Ti2VC2N (I4mm, no. 107) by PBEsol → a 2.968 Å, unit cell dimension c 12.69 Å, ρ_calc 5.490 g/cm^3, mean nearest-neighbour distance 2.086 Å, smallest interatomic separation 2.060 Å
(11-20)-oriented ordered Sc0.5Al0.5N surface (P3m1, no. 156), 5.0 Å film by PBE → E_vac − E_VBM 4.26 eV
Zr2Ti3N5 (C2/m), neutral Ti-on-Zr antisite, 30-atom cell, from the pure elements by PBEsol → formation enthalpy 0.02 eV
(11-20)-oriented ordered Hg0.5Zn0.5Se0.5Te0.5 surface (R3m, no. 160), 4.2 Å film by LDA → mean nearest-neighbour distance 2.466 Å, slab thickness between the outermost nuclei 3.018 Å, smallest interatomic separation 2.343 Å
α-arsenic, free-standing 2D crystal, 1 layer by PBE+D3(BJ) → energy of cleavage 0.62 J/m²
SnO2 (tin dioxide) (P3121, no. 152), (0001) face, 8.3 Å film by PBEsol → specific surface energy 0.52 J/m²
trigonal lithium niobate by PBEsol → calculated bandgap energy 3.50 eV; vs experiment: optical gap 3.72 eV (single crystal, undoped)
CaF2 (calcium fluoride) (Pmc21, no. 26), (0 1 0) face, 8.3 Å film by PBEsol → electron affinity 2.02 eV
GeSb2Te4 (GST124) (R-3m, no. 166), (10-11) face, 3.8 Å film by PBEsol → DOS near EF (about ±0.2 eV) 0.509 states/eV per atom
Hf2ZrTiS8 (P2/m), sheet, 2 layers by r2SCAN+D3(BJ) → hole conductivity effective mass (directional harmonic mean) 0.252 m_0
Ge2N2O (Cmc21, no. 36) by HSE06@PBE → calculated direct band gap 4.397 eV
BiSbSeTe2 (R3m, no. 160), free-standing 2D crystal, 2 layers by GLLB-SC → calculated direct band gap 0.823 eV
Lu2AlGaB8 (Amm2) by PBEsol → DOS near EF (about ±0.4 eV) 0.133 states/eV per atom
Ag (silver) (R-3m, no. 166), (11-20) face, 5.7 Å film by r2SCAN → E_vac − EF 4.10 eV; vs experiment: Ag (Fm-3m): work function 4.7 eV (clean surface)
HfTaNb2N4 (P3m1, no. 156), neutral antisite Ta on the Hf sublattice, 32-atom cell by r2SCAN → DOS near EF (about ±0.4 eV) 0.248 states/eV per atom
GaGeTe (gallium germanium telluride) (R-3m, no. 166), free-standing 2D crystal, 2 layers by PBE+D2 → E_vac − E_VBM 4.66 eV